{"compound": "bare W(110)", "system": "triisobutylaluminium adsorbed on a full inhibitor layer of aniline (bound by aniline → C6H6N* + ½ H2; 2.7 per nm²), 1.48 nm² cell", "method": "r2SCAN+rVV10", "d_min(Al_molecule–N_inhibitor) [angstrom]": 2.07, "h(Al) of the precursor above the uppermost heavy atom of the unperturbed layer [angstrom]": -0.4, "net Bader charge on the adsorbed molecule [e]": 0.02}